GeS2 (space group P42/nmc), Co substituting for Ge, 1 in 8 by r2SCAN+D3(BJ) (remark: doubtful) => substitutional energy 1.23 eV
intermetallic VFePt<sub>2</sub> (100) surface (space group Pmmn), 6.4 Å film by SevenNet-l3i5 (machine-learned potential) => surface energy per unit area 1.77 J/m^2